{"formula": "monoclinic BaAl₂P₂", "sg": "#14", "case": "hole carriers", "xc": "HSE06 + spin-orbit coupling", "thermopower S with 1e+18 carriers/cm³ at 600 K [μV/K]": 650, "thermopower S with 1e+19 carriers/cm³ at 600 K [μV/K]": 452, "thermopower S with 1e+20 carriers/cm³ at 600 K [μV/K]": 255, "thermopower S with 1e+21 carriers/cm³ at 600 K [μV/K]": 75}